{"formula": "STeZn2", "sg": "No. 160", "case": "biaxial ε∥ = +1.6%, (0001) plane", "xc": "PET-OMAD-S (machine-learned potential)", "volume [Å³/atom]": 24.0}
{"formula": "Ca2F2Fe2OS2", "sg": "No. 139", "xc": "vdW-DF-C09", "volume [Å³/atom]": 14.0}
{"formula": "PbSeTe2Zn2", "sg": "No. 8", "xc": "PBEsol", "volume [Å³/atom]": 29.9}
{"formula": "CoGe2Ni2PtSi2", "sg": "No. 6", "xc": "PBE", "near-Fermi-level density of states (DOS, window half-width ≈ 0.2 eV) [states/eV per atom]": 0.309}
{"formula": "C4Mo3Ta3", "sg": "No. 156", "case": "biaxial ε∥ = +0.8%, (0001) plane", "xc": "PET-OMat-S (machine-learned potential)", "volume [Å³/atom]": 12.4}
{"formula": "In2Sb2SeTe5", "sg": "No. 8", "xc": "PBE+D3(BJ)", "remark": "doubtful", "near-Fermi-level density of states (DOS, window half-width ≈ 0.2 eV) [states/eV per atom]": 0.235}
{"formula": "MoNTa", "sg": "No. 156", "xc": "PET-OMAD-S (machine-learned potential)", "formation energy from the elements [eV/atom]": -0.65}
{"formula": "HfO8Ti2Zr", "sg": "No. 82", "case": "biaxial ε∥ = +1.5%, (001) plane", "xc": "PBE0", "theoretical direct gap Eg,dir [eV]": 5.525}